{"compound": "thortveitite-type scandium pyrogermanate", "method": "HSE", "theoretical direct gap Eg^dir [eV]": 6.31, "theoretical fundamental gap including spin–orbit effects [eV]": 6.28}
{"compound": "Cr9CoB6", "space_group": "I4/m", "method": "GGA-PBEsol", "net magnetic moment μ [μ_B/atom]": 0.00}
{"compound": "SnTi2Hf", "space_group": "Cmcm, no. 63", "method": "r²SCAN", "modulus of rigidity [GPa]": 69, "elastic modulus [GPa]": 172}
{"compound": "Na8Si7O18", "space_group": "R-3m, no. 166", "method": "r²SCAN", "B0 [GPa]": 131}
{"compound": "Pt4Sr2SbAs2", "space_group": "I-4m2, no. 119", "method": "r²SCAN", "V/N [Å^3/atom]": 22.0}
{"compound": "Ga2SbSe (001) surface", "space_group": "P4/mmm, no. 123", "method": "r²SCAN+rVV10", "work function φ [eV]": 5.54}
{"compound": "Al3InSb4", "space_group": "P-43m, no. 215", "system": "Pt_Al defect", "method": "r²SCAN+rVV10, against HSE06's band edges", "EC − ED [eV]": 1.11, "EA − EV [eV]": 0.74, "deepest defect level measured from the nearest band edge [eV]": 0.74}
{"compound": "Na2VO3", "space_group": "C2/m", "method": "r²SCAN+rVV10", "ΔHf [eV per atom]": -2.33}